We ran r²SCAN on HfTaNi (P4/mbm) and found that its average volume per atom is 16 Å³ per atom. We ran r²SCAN on TiTaO4 (Pmn2_1) and found that its average volume per atom is 11 Å³ per atom. We ran r²SCAN on Ti3Be4C5 (R-3m) and found that its average volume per atom is 8 Å³ per atom. We ran GGA-PBEsol on LiMgZnPS (P3m1) and found that its average volume per atom is 16 Å³ per atom. When BeAlB6 (Cmce) is calculated with r²SCAN, the average volume per atom is 8 Å³ per atom. When V3NiB5 (Cmcm) is calculated with r²SCAN, the average volume per atom is 8 Å³ per atom. We ran HSE on Ba3LaInP4 (P-43n) and found that its average volume per atom is 31 Å³ per atom. When Na6PdSc2O7 (P-1) is calculated with r2SCAN+rVV10, the average volume per atom is 13 Å³ per atom. We ran r²SCAN on KTlY2Hg2Te6 (Pmmn) and found that its average volume per atom is 34 Å³ per atom. We ran GGA-PBEsol on LaAl2Si2 (P-3m1) and found that its average volume per atom is 21 Å³ per atom. We ran r2SCAN+rVV10 on CaAl3(NO2)F12 (C2/m) and found that its average volume per atom is 14 Å³ per atom. We ran r2SCAN+rVV10 on Al4GeSiTe2 (I-4) and found that its average volume per atom is 26 Å³ per atom.